According to DFT-r2SCAN, Ag1 Sr1 Zn2 (R3m) has a density of states at the Fermi level of 0.49 per eV per atom.